Calculated properties

## zircon-type HfSiO₄, F–F defect pair (F(O)–F(O)), charge +1, spin 1/2, about C2 symmetry, nucleus: O with 1 Si at 1.63 Å and 2 Hf at 2.13 to 2.24 Å, 3.41 Å from the atom with the most spin, mean of 2 alike
PBEsol on HSE06 geometries results
remark: this charge is never the stable one
isotropic ¹⁷O HFCC: -12.9 MHz
uniaxial hyperfine constant b of the oxygen-17 nucleus (A∥ = a + 2b): -2.26 MHz
CQ(¹⁷O): -2.31 MHz
Voronoi spin population of the atom: 0.032 electrons

## monoclinic ZrO₂, Ni-on-Zr substitution, charge +2, spin 1, about C1 symmetry, nucleus: O with 1 Ni at 1.86 Å and 2 Zr at 2.11 to 2.17 Å, 2.59 Å from the atom with the most spin
PBEsol on HSE06 geometries results
remark: a lower, rearranged state exists
isotropic ¹⁷O HFCC: -3.02 MHz
uniaxial hyperfine constant b of the oxygen-17 nucleus (A∥ = a + 2b): -5.17 MHz
CQ(¹⁷O): -6.87 MHz
Voronoi spin population of the atom: 0.059 electrons

## sapphire (Al₂O₃), Ca–F defect pair (Ca(Al)–F(O)), charge -1, spin 1/2, about C1 symmetry, nucleus: O with 4 Al at 1.82 to 2.04 Å, 2.03 Å from the atom with the most spin
DD-PBE0 on HSE06 geometries results
remark: this charge is never the stable one
isotropic ¹⁷O HFCC: -151 MHz
uniaxial hyperfine constant b of the oxygen-17 nucleus (A∥ = a + 2b): -10.6 MHz
CQ(¹⁷O): 2.39 MHz
Voronoi spin population of the atom: 0.100 electrons

## HfZrO4 in Pc, Y on Hf's site next to interstitial H, polar orthorhombic phase, Hf and Zr in alternate (001) planes, charge -1, spin 1/2, about C1 symmetry, nucleus: O with 1 Hf at 2.10 Å, 2 Zr at 2.13 to 2.20 Å and 1 Y at 2.38 Å, 2.2 Å from the atom with the most spin
HSE06 results
remark: this charge is never the stable one
isotropic ¹⁷O HFCC: -8.92 MHz
uniaxial hyperfine constant b of the oxygen-17 nucleus (A∥ = a + 2b): -5.65 MHz
CQ(¹⁷O): 1.76 MHz
EFG asymmetry (Vxx − Vyy)/Vzz: 0.71
Voronoi spin population of the atom: 0.052 electrons
s contribution to the site's PAW-sphere spin magnetisation: 0.001 electrons